Calculated properties

* ilmenite-type magnesium metagermanate (space group R$\bar{3}$): Boltzmann equation in r2SCAN fractional contribution of intermode tunnelling to κ$_{ph}$ at T = 300 K from the phonon Boltzmann equation in r2SCAN 2.17 %, lattice thermal conductivity anisotropy ratio κ$_{max}$/κ$_{min}$ at 300 K (BTE, r2SCAN) 1.26, smallest eigenvalue of the κ$_L$ tensor at 300 K (r2SCAN-BTE) 14.44 W/(m·K), mean relative phonon linewidth at 300 K (BTE, r2SCAN) 1.16 %, Tr(κ$_L$)/3 (r2SCAN, T = 300 K) 17.0 W/(m·K)
* RbCaAs (space group P4/nmm): Boltzmann equation in r2SCAN+rVV10 fractional contribution of intermode tunnelling to κ$_{ph}$ at T = 300 K from the phonon Boltzmann equation in r2SCAN 4.24 %, lattice thermal conductivity anisotropy ratio κ$_{max}$/κ$_{min}$ at 300 K (BTE, r2SCAN) 2.13, smallest eigenvalue of the κ$_L$ tensor at 300 K (r2SCAN-BTE) 1.04 W/(m·K), mean relative phonon linewidth at 300 K (BTE, r2SCAN) 2.90 %, isotropic average of the lattice thermal conductivity tensor at 300 K (Boltzmann transport, r2SCAN meta-GGA) 1.83 W/(m·K)